First-principles data

crystal & symmetry & functional & result \\
\hline
Y$_{2}$O$_{2}$(O$_{2}$) & C2/m, No. 12 & Boltzmann equation in the hybrid HSE06 & coherence (tunnelling) conductivity normalised to total κ$_{L}$ at 300 K (HSE06 + BTE) 1.16 %; κ$_{L}$,max/κ$_{L}$,min at 300 K (HSE06, BTE) 1.18; HSE06-BTE phonon thermal conductivity at 300 K, minimised over all directions 15.14 W/mK; average phonon linewidth-to-frequency ratio at 300 K from the Boltzmann transport equation with HSE06 1.23 %; average κ$_{L}$ at 300 K (HSE06, BTE) 16.94 W/mK; orientation-averaged phonon thermal conductivity at 300 K for a crystallite size of 20 nm, calculated with the HSE06 hybrid functional 6.41 W/mK \\
lanthanum yttrium oxide (La$_{3}$YO$_{6}$) & Ia-3, No. 206 & HSE06, of the electrons alone, at long wavelengths & refractive index anisotropy (Δn) 0.000; RI 1.925 \\